{"compound": "BaPb₄STe₄", "space_group": "Immm", "method": "HSE06", "average distance from S to its 6 nearest neighbors [Å]": 3.158}
{"compound": "Ag₅MgSr", "space_group": "I4̄m2", "system": "neutral V_Ag (11-fold site), 28-atom cell", "method": "PBEsol", "mean density of states in a window of roughly ±0.4 eV centred on EF [states/eV per atom]": 0.375}
{"compound": "Al₄As₆In₄NP", "space_group": "I4̄2m", "method": "r2SCAN", "cell volume per atom [Å³ per atom]": 23.4}
{"compound": "MgFe2Pd9", "space_group": "P4/mmm", "system": "neutral Pd-on-Mg antisite, 48-atom cell", "method": "PBEsol+DMFT", "highest long-lived on-site d-electron moment in the paramagnetic (PM) phase [μB]": 3.006, "maximum short-time (τ = 0) d-shell moment [μB]": 3.112}
{"compound": "In₃Pd₂", "space_group": "P3̄m1", "system": "Y_Pd, 8.33% Y", "method": "HSE06", "mean density of states in a window of roughly ±0.4 eV centred on EF [states/eV per atom]": 0.261}
{"compound": "MgZnGa4O8", "space_group": "R3m", "system": "neutral O vacancy (next to 4 Ga), 28-atom cell, from the pure elements", "method": "HSE06", "energy of formation [eV]": 5.25}
{"compound": "Mg2InCr3S8", "space_group": "R-3m", "method": "SCAN", "remark": "not the ground state", "largest local magnetic moment (spin contribution) [μB]": 2.987}
{"compound": "LaAsS", "space_group": "Pnma", "system": "Te substituting for S, 1 in 8", "method": "LDA", "calculated electronic gap between occupied and empty levels [eV]": 0.015}
{"compound": "I₂Pb₃S₂", "system": "(110)-oriented slab, about 12 Å thick (on the ordered crystal's own axes), with Sr for the outermost Pb", "method": "HSE06", "calculated band-gap energy [eV]": 2.43}
{"compound": "CrHfP", "system": "(001)-oriented slab, about 8 Å thick", "method": "PBEsol", "calculated band-gap energy [eV]": 0.00}
{"compound": "cesium hexabromotungstate(IV)", "space_group": "Fm3̄m", "system": "(111) face, 6.1 Å film", "method": "r2SCAN", "E_surf [J m⁻²]": 0.09}
{"compound": "AsIrZr", "space_group": "P31m", "system": "Si_As (next to 3 Ir and 6 Zr), 1 in 9", "method": "HSE06", "substitution energy E_sub [eV]": -0.63}
{"compound": "AlBN2", "space_group": "R3m", "system": "neutral B-on-Al antisite, 52-atom cell", "method": "LDA", "calculated widest gap in the density of states around EF [eV]": 3.160, "calculated electronic gap between occupied and empty levels [eV]": 3.160}
{"compound": "SSeSn₂Te₂", "space_group": "C2/m", "method": "SOGGA", "mean density of states in a window of roughly ±0.4 eV centred on EF [states/eV per atom]": 0.318}
{"compound": "scandium dioxide", "space_group": "C2/m", "system": "Se_O (next to 4 Sc), 1 in 16", "method": "B3LYP", "calculated widest gap in the density of states around EF [eV]": 4.570, "calculated electronic gap between occupied and empty levels [eV]": 4.570}
{"compound": "Al₅NbNi₄", "space_group": "P4/mmm", "system": "(110) face, 8.1 Å film", "method": "HISS+SOC", "vacuum work function [eV]": 4.69}
{"compound": "GeSnV", "space_group": "P3₂12", "method": "HSE06", "magnetic moment per atom [μB per atom]": 0.33}
{"compound": "Bi₂CdRa₂", "space_group": "C2/c", "method": "HSE06", "calculated widest gap in the density of states around EF [eV]": 0.529, "calculated electronic gap between occupied and empty levels [eV]": 0.529}
{"compound": "S₃SeTaW", "space_group": "Pm", "system": "two-dimensional (2D) nanosheet, 3 layers", "method": "r2SCAN+D3(BJ)", "average nearest-neighbour interatomic distance [Å]": 2.439, "out-of-plane distance between the outermost atoms [Å]": 15.64, "average spacing between neighboring layers [Å]": 6.191}
{"compound": "AgAl₂V", "space_group": "P4/mmm", "system": "(110) face, 3.9 Å film", "method": "vdW-DF-C09", "vacuum work function [eV]": 4.05}
{"compound": "Au₂GaSb", "space_group": "I4̄2d", "system": "(110) face, 6.4 Å film", "method": "PET-OMat-S (machine-learned potential)", "remark": "doubtful: the cell's symmetry or starting geometry may have kept it from a lower structure", "E_surf [J m⁻²]": 0.28}
{"compound": "Zr5Te4", "space_group": "I4/m", "system": "Ti substituting for Zr (7-fold site), 1 in 15", "method": "r2SCAN", "substitution energy E_sub [eV]": 0.53}
{"compound": "Cu₂Sb₂Se₅", "space_group": "C2/m", "system": "two-dimensional (2D) nanosheet, 2 layers", "method": "vdW-DF2", "cleavage energy [J m⁻²]": 0.27}
{"compound": "Co₂FeInN", "space_group": "P2/m", "system": "Cr_Co, 1 in 12", "method": "HSE06", "remark": "doubtful: the cells may be in different spin or electronic states, so their differences needn't come from the stated change", "net spin magnetic moment per cell [μB]": 31.32, "largest local magnetic moment (spin contribution) [μB]": 2.919}